Calculated properties

According to AM05, tetragonal Ga4BP5 in I-4m2, No. 119 has a calculated VBM–CBM gap of 0.58 eV. At the vdW-DF-cx level, orthorhombic strontium niobium nitride Sr3NbN3 in Cmcm, No. 63 shows a calculated VBM–CBM gap of 0.76 eV. According to evGW@r²SCAN, Zn3Al2Se6 in R3 has a calculated VBM–CBM gap of 3.52 eV. According to r²SCAN+rVV10, rhombohedral V6NO in R-3, No. 148 (on the lattice of Ti6NO) has a calculated VBM–CBM gap of 0.00 eV.